Simulation summary

## TaCrN2 [P4/mmm], +3% (001) biaxial strain
HSE06 hybrid DFT results
net moment: 0.7 μB/atom

## InVO3 [R3c], -3.6% uniaxial deformation along [0001]
DFT (PBEsol) results
net moment: 0.4 μB/atom

## FeNi5 [P-3m1]
DFT (PBEsol) results
net moment: 0.4 μB/atom

## MnRu2Al [I4/mmm], -3% equibiaxial strain in (001), other strain components zero
r2SCAN+rVV10 results
net moment: 0.0 μB/atom

## NiAs-type CrTe [P63/mmc], -1% (0001) biaxial strain
r2SCAN meta-GGA results
remark: not the ground state
net moment: 0.0 μB/atom
lab value: unstrained CrTe (P63/mmc): saturation moment per atom 1.25 μB

## Ni3TeO6 [R3], ferromagnetic (10-10) sheets with alternating magnetization
DFT (PBEsol) results
net moment: 0.0 μB/atom

## Mn2HfO4 [P4122]
r2SCAN meta-GGA results
net moment: 0.0 μB/atom

## VRu2TaO8 [Cmm2], in the unit cell of VNb2TaO8
LAK results
net moment: 0.2 μB/atom